LiNiNbO4 (space group P4122, No. 91) by HSE06 => max. atomic moment 1.69 μ_B, saturation magnetic polarisation J_s 0.00 T, lowest energy among non-FM spin configurations, referenced to FM -2 meV per magnetic atom
Ti3AlO (space group Pm-3m, No. 221) by r2SCAN (remark: the magnetic order is undecided) => max. atomic moment 0.28 μ_B, saturation magnetic polarisation J_s 0.24 T, Fermi-level spin polarization magnitude 31 %, lowest energy among non-FM spin configurations, referenced to FM 2 meV per magnetic atom